DFT results

r2SCAN predicts that a neutral Li vacancy defect (site 1 of 2) in tetragonal Li2FeNiO4 (I-4m2, tetragonal) (relative to the pure elements, supercell of 32 atoms) (remark: doubtful: it includes the strain energy of another functional's geometry) has a defect formation energy of 3.85 eV. MACE-MPA-0 (machine-learned potential) gives neutral antisite Lu on the Cu sublattice in orthorhombic LuCu4Al8 (Immm, orthorhombic) (relative to the pure elements, supercell of 26 atoms) a defect formation energy of 2.09 eV. PET-OMAD-S (machine-learned potential) predicts that a neutral S vacancy defect (site 2 of 4) in monoclinic ordered Sn0.25Ge0.75S (Pm, monoclinic) (relative to the pure elements, supercell of 32 atoms) (remark: doubtful: it includes the strain energy of another functional's geometry) has a defect formation energy of 2.38 eV. WC predicts that a neutral Pt vacancy in PtIn2 (Fm-3m) (24-atom cell, In-rich) (remark: doubtful: it includes the strain energy of another functional's geometry) has a defect formation energy of 0.50 eV. LDA predicts that neutral antisite Sn on the Ge sublattice in rhombohedral GeSiCSn (R3m, rhombohedral) (-2% biaxial strain in the (0001) plane of the ordered structure, 28-atom supercell, referenced to the pure elements) (remark: doubtful: it includes the strain energy of another functional's geometry) has a defect formation energy of 0.91 eV. MACE-MPA-0 (machine-learned potential) predicts that a neutral N interstitial defect in monoclinic LiYAgP2 (P2/m, monoclinic) (relative to the pure elements, supercell of 30 atoms) has a defect formation energy of 0.44 eV. LDA gives a neutral Se vacancy defect in a sheet of hafnium diselenide (in the hafnium-rich limit, using a cell of 36 atoms) (remark: doubtful: it includes the strain energy of another functional's geometry) a defect formation energy of 1.27 eV. PBEsol+D3(BJ) gives a neutral N interstitial in SrAl4 (I4/mmm) (25-atom cell, Sr-rich) (remark: doubtful: it includes the strain energy of another functional's geometry) a defect formation energy of -1.19 eV. PET-OMat-S (machine-learned potential) gives a neutral N vacancy defect (4-fold site) in monoclinic GaB2N2As (Cm, monoclinic) (relative to the pure elements, supercell of 36 atoms) a defect formation energy of 3.36 eV. PET-OMat-S (machine-learned potential) predicts that a neutral Ta vacancy defect in trigonal TaWMoN3 (P3m1, trigonal) (relative to the pure elements, supercell of 24 atoms) has a defect formation energy of 0.60 eV. PBEsol gives a neutral H interstitial defect in trigonal TaMoN2 (P3m1, trigonal) (relative to the pure elements, supercell of 32 atoms) a defect formation energy of 1.78 eV. PBEsol predicts that a neutral As vacancy defect in tetragonal SrPd2As2 (I4/mmm, tetragonal) (relative to the pure elements, supercell of 25 atoms) (remark: doubtful: it includes the strain energy of another functional's geometry) has a defect formation energy of 1.58 eV. PBEsol gives a neutral Pt vacancy defect (5-fold site) in orthorhombic MoPt2Si3 (Pmc21, orthorhombic) (relative to the pure elements, supercell of 24 atoms) a defect formation energy of 2.60 eV. PBE+D3(BJ) gives neutral antisite Te on the Ta sublattice in hexagonal TaMoS2Te2 (P-6m2, hexagonal) (relative to the pure elements, supercell of 24 atoms) a defect formation energy of 4.66 eV. MACE-MPA-0 (machine-learned potential) predicts that a neutral O vacancy defect (site 1 of 2) in rhombohedral Li2TaNbO6 (R3, rhombohedral) (relative to the pure elements, supercell of 40 atoms) has a defect formation energy of 5.07 eV. PBEsol predicts that a neutral Si vacancy defect (site 4 of 5) in monoclinic ordered Sn0.5Si2.5N4 (Pm, monoclinic) (relative to the pure elements, supercell of 28 atoms) (remark: doubtful: the cell isn't fully relaxed) has a defect formation energy of 10.10 eV.